Q: What does RPBE on r2SCAN geometries give for Zn on the Nb site in Nb2N (niobium subnitride) (No. 162) (rich limits set by the pure elements or spontaneous vacancies, ignoring other compounds) (remark: not checked against measurements)?
A: The Zn impurity formation energy in the Nb-rich limit, referenced to bulk Zn is 2.18 eV and the Zn impurity formation energy in the N-rich limit, referenced to bulk Zn is 0.96 eV.

Task: estimate the RPBE on rescaled r2SCAN geometries result for the bound S–vacancy pair, with the vacancy on the N site, in Ta2N (tantalum heminitride) (No. 162) (the lowest of the inequivalent N sites, S next to 6 Ta, including the vacancy's formation, S taken from H2S with release of H2, removed N referred to the pure element) (remark: not checked against measurements).
Answer: energy of solution ΔE_sol (ZPE not included) 3.32 eV and impurity solution energy after r2SCAN zero-point correction 3.28 eV

Task: estimate the PBEsol on r2SCAN geometries result for an excess Ru atom in non-crystalline La2Hf2O7 (charge +4, Fermi level at mid-gap, mean over cells' lowest sites) (remark: not checked against measurements; a learned potential made the glass).
Answer: incorporation energy with respect to bulk Ru 4.29 eV and E_sol (ref. free Ru atom) -3.48 eV

Task: estimate the PBEsol on r2SCAN geometries result for Re on the Ti site in RuTi (No. 221) (remark: not checked against measurements; may not be converged with the cell's size).
Answer: Re impurity formation energy, referenced to bulk Re and bulk Ti 2.39 eV

Task: estimate the RPBE on rescaled r2SCAN geometries result for the bound N–vacancy pair, with the vacancy on the Ta site, in Ta2C (ditantalum carbide) (No. 164) (N next to 5 Ta and 1 C, host C displaced off the lattice sites, including the vacancy's formation, N taken from NH3 with release of H2, removed Ta referred to the pure element) (remark: not checked against measurements).
Answer: energy of solution ΔE_sol (ZPE not included) 4.05 eV and impurity solution energy after r2SCAN zero-point correction 3.65 eV

Task: estimate the optB86b-vdW on r2SCAN geometries result for Pd on the Si site in CoSi2 (cobalt disilicide) (No. 225) (rich limits set by the pure elements or spontaneous vacancies, ignoring other compounds) (remark: not checked against measurements).
Answer: Pd impurity formation energy in the Co-rich limit, referenced to bulk Pd 0.53 eV and Pd impurity formation energy in the Si-rich limit, referenced to bulk Pd 1.20 eV

Task: estimate the r2SCAN+rVV10 on r2SCAN geometries result for an excess Ni atom in non-crystalline HfSiO4 (charge +2, Fermi level at mid-gap, mean over cells' lowest sites) (remark: not checked against measurements; a learned potential made the glass).
Answer: incorporation energy with respect to bulk Ni 1.13 eV and E_sol (ref. free Ni atom) -3.72 eV

Q: What does optB86b-vdW on r2SCAN geometries give for Pd on the C site in Ti3SiC2 (titanium carbosilicide) (No. 194) (remark: not checked against measurements)?
A: The solution energy of Pd relative to bulk Pd and diamond is 5.14 eV.

Task: estimate the RPBE on r2SCAN geometries result for Ir on the vanadium site in V2N (divanadium nitride) (No. 162) (rich limits set by the pure elements or spontaneous vacancies, ignoring other compounds) (remark: not checked against measurements).
Answer: Ir impurity formation energy in the V-rich limit, referenced to bulk Ir 2.60 eV and Ir impurity formation energy in the N-rich limit, referenced to bulk Ir 1.32 eV

Q: What does optB86b-vdW on r2SCAN geometries give for Zr on the Ta site in TaN (tantalum(III) nitride) (No. 189) (the lowest of the inequivalent sites, rich limits set by the pure elements or spontaneous vacancies, ignoring other compounds) (remark: not checked against measurements; may not be converged with the cell's size)?
A: The Zr impurity formation energy in the Ta-rich limit, referenced to bulk Zr is -1.43 eV and the Zr impurity formation energy in the N-rich limit, referenced to bulk Zr is -4.11 eV.

Q: What does r2SCAN+rVV10 on r2SCAN geometries give for an extra Ni atom in amorphous In2O3 (charge +2, Fermi level at mid-gap, mean over cells' lowest sites) (remark: not checked against measurements; a learned potential made the glass; charge or spin leaves the guest in some cells; an electronic state is unsure)?
A: The incorporation energy with respect to bulk Ni is -2.01 eV and the E_sol (ref. free Ni atom) is -6.86 eV.

Q: What does optB86b-vdW on r2SCAN geometries give for Cu at an interstitial site in NiSi2 (nickel disilicide) (No. 225) (remark: not checked against measurements)?
A: The E_sol(Cu) vs. bulk Cu is 2.12 eV.

Task: estimate the PBEsol on r2SCAN geometries result for Y on the W site in WSi2 (tungsten silicide) (No. 139) (remark: not checked against measurements; may not be converged with the cell's size).
Answer: Y impurity formation energy, referenced to bulk Y and bulk W 2.54 eV

Q: What does RPBE on r2SCAN geometries give for In at an interstitial site in HfN (hafnium(III) nitride) (No. 225) (remark: not checked against measurements; it pushes an atom of N off its site)?
A: The E_sol(In) vs. bulk In is 12.50 eV.

Q: What does RPBE on rescaled r2SCAN geometries give for the bound Ar–vacancy pair, with the vacancy on the Si site, in RhSi (rhodium monosilicide) (No. 62) (Ar next to 6 Rh and 4 Si, including the vacancy's formation, Ar taken from Ar gas, removed Si referred to the pure element) (remark: not checked against measurements)?
A: The energy of solution ΔE_sol (ZPE not included) is 7.68 eV and the impurity solution energy after r2SCAN zero-point correction is 7.72 eV.

Q: What does PBEsol on rescaled r2SCAN geometries give for the S–vacancy complex in W (wolfram) (No. 223) (the lowest of the inequivalent W sites, S next to 8 W, including the vacancy's formation, S taken from H2S with release of H2) (remark: not checked against measurements)?
A: The energy of solution ΔE_sol (ZPE not included) is 1.85 eV and the impurity solution energy after r2SCAN zero-point correction is 1.77 eV.

Q: What does PBEsol on r2SCAN geometries give for an excess Rh atom in non-crystalline GeSe2 (charge 0, mean over cells' lowest sites) (remark: not checked against measurements; a learned potential made the glass; the guest binds to a flaw of the glass in some cells; an electronic state is unsure)?
A: The incorporation energy with respect to bulk Rh is -0.83 eV and the E_sol (ref. free Rh atom) is -7.50 eV.

Task: estimate the PBEsol on r2SCAN geometries result for Ag on the Ru site in Ru2Al3 (No. 139) (rich limits set by the pure elements or spontaneous vacancies, ignoring other compounds) (remark: not checked against measurements).
Answer: Ag impurity formation energy in the Ru-rich limit, referenced to bulk Ag 1.27 eV and Ag impurity formation energy in the Al-rich limit, referenced to bulk Ag -0.40 eV

Task: estimate the RPBE on r2SCAN geometries result for an excess Sn atom in non-crystalline Ru70Ta30 (relaxed from the largest voids, mean over sites) (remark: not checked against measurements; a learned potential made the glass).
Answer: incorporation energy with respect to bulk Sn 0.41 eV and solution energy at the saddle point of the lowest-barrier hop, relative to bulk Sn 2.08 eV

Q: What does r²SCAN give for Ta on the Os site in OsAl (No. 221) (remark: not checked against measurements)?
A: The Ta impurity formation energy, referenced to bulk Ta and bulk Os is 0.37 eV.

Task: estimate the r2SCAN+rVV10 on r2SCAN geometries result for an excess Zn atom in non-crystalline Si2N2O (charge +1, Fermi level at mid-gap, mean over cells' lowest sites) (remark: not checked against measurements; a learned potential made the glass; the guest binds to a flaw of the glass in some cells).
Answer: incorporation energy with respect to bulk Zn 1.86 eV and E_sol (ref. free Zn atom) 0.18 eV

Task: estimate the optB86b-vdW on r2SCAN geometries result for Os on the Si site in Ti5Si3 (pentatitanium trisilicide) (No. 193) (rich limits set by the pure elements or spontaneous vacancies, ignoring other compounds) (remark: not checked against measurements).
Answer: Os impurity formation energy in the Ti-rich limit, referenced to bulk Os -0.30 eV and Os impurity formation energy in the Si-rich limit, referenced to bulk Os 1.77 eV

Q: What does PBEsol on r2SCAN geometries give for Rh on the Si site in NbSi2 (niobium disilicide) (No. 180) (remark: not checked against measurements)?
A: The Rh impurity formation energy, referenced to bulk Rh and bulk Si is 1.30 eV.

Task: estimate the rev-vdW-DF2 on r2SCAN+rVV10 geometries result for one Cl2 molecule in vitreous GeSe2 (at one cell's lowest site, centred 3.14 Å from the nearest atom of the undisturbed glass, closest contact Cl to Se 2.93 Å) (remark: not checked against measurements; a learned potential made the glass; for the intact gas, which may also react with the glass).
Answer: dissolution energy (referenced to the free gas, negative if favorable) -0.78 eV

Q: What does r²SCAN give for an excess Ir atom in non-crystalline Ta2O5 (charge +3, Fermi level at mid-gap, mean over cells' lowest sites) (remark: not checked against measurements; a learned potential made the glass)?
A: The incorporation energy with respect to bulk Ir is 2.17 eV and the E_sol (ref. free Ir atom) is -4.93 eV.

Q: What does r²SCAN give for Mg on Mo's site in MoP (P-6m2) (rich limits set by the pure elements or spontaneous vacancies, ignoring other compounds) (remark: not checked against measurements)?
A: The Mg impurity formation energy in the Mo-rich limit, referenced to bulk Mg is 1.54 eV and the Mg impurity formation energy in the P-rich limit, referenced to bulk Mg is 0.12 eV.

Q: What does RPBE on r2SCAN geometries give for vanadium on the Nb site in NbAl3 (niobium trialuminide) (No. 139) (rich limits set by the pure elements or spontaneous vacancies, ignoring other compounds) (remark: not checked against measurements)?
A: The V impurity formation energy in the Nb-rich limit, referenced to bulk V is 0.64 eV and the V impurity formation energy in the Al-rich limit, referenced to bulk V is -1.03 eV.

Q: What does r²SCAN give for Bi on the Mo site in Mo2C (molybdenum hemicarbide) (No. 60) (rich limits set by the pure elements or spontaneous vacancies, ignoring other compounds) (remark: not checked against measurements)?
A: The Bi impurity formation energy in the Mo-rich limit, referenced to bulk Bi is 5.42 eV and the Bi impurity formation energy in the C-rich limit, referenced to bulk Bi is 5.17 eV.

Task: estimate the r²SCAN result for K on the Si site in RuSi (ruthenium monosilicide) (No. 221) (remark: not checked against measurements; may not be converged with the cell's size).
Answer: K impurity formation energy, referenced to bulk K and bulk Si 4.76 eV

Q: What does PBEsol on rescaled r2SCAN geometries give for interstitial S in TiSi (Pnma) (most stable site, S next to 4 Ti and 4 Si, S taken from S2 gas) (remark: not checked against measurements)?
A: The energy of solution ΔE_sol (ZPE not included) is 1.77 eV and the impurity solution energy after r2SCAN zero-point correction is 1.81 eV.

Task: estimate the r²SCAN result for La on the Si site in TiSi2 (titanium disilicide) (No. 63) (the lowest of the inequivalent sites, rich limits set by the pure elements or spontaneous vacancies, ignoring other compounds) (remark: not checked against measurements).
Answer: La impurity formation energy in the Ti-rich limit, referenced to bulk La 3.30 eV and La impurity formation energy in the Si-rich limit, referenced to bulk La 4.00 eV

Q: What does DD-PBE0 on r2SCAN geometries give for an excess Ag atom in non-crystalline Ga2O3 (charge +1, Fermi level at mid-gap, mean over cells' lowest sites) (remark: not checked against measurements; a learned potential made the glass)?
A: The E_sol (ref. free Ag atom) is -2.66 eV.